Q: What does OFR2 give for tetragonal AlCuOSe (P4/nmm, #129)?
A: The calculated energy gap is 0.00 eV.

Q: What does r²SCAN give for monoclinic Si$_3$V$_2$Zr$_2$ (C2/m, #12)?
A: The calculated energy gap is 0.00 eV.